First-principles data

compound	symmetry	theory	result
cubic K$_{2}$SBr$_{6}$	Fm$\bar{3}$m, cubic	GGA-PBEsol	modulus of rigidity (Hill average) 7.72 GPa; VRH Young's modulus 19.94 GPa; elastic modulus C$_{11}$ 22.81 GPa; elastic modulus C$_{12}$ 12.44 GPa; elastic modulus C$_{44}$ 10.09 GPa
Tb2Mn3CoSi4	C222	PET-OMat-S (machine-learned potential)	modulus of rigidity (Hill average) 71.29 GPa; VRH Young's modulus 180.2 GPa; frequency of the highest optical mode at Γ in the computed cell 396.2 cm^-1; energy relative to the composition-weighted average of TbMn$_{2}$Si$_{2}$ and TbCo$_{2}$Si$_{2}$ in their I4/mmm forms 19.32 meV atom⁻¹; ν$_{H}$ 0.264; longitudinal acoustic velocity (polycrystalline average) 5.635 km/s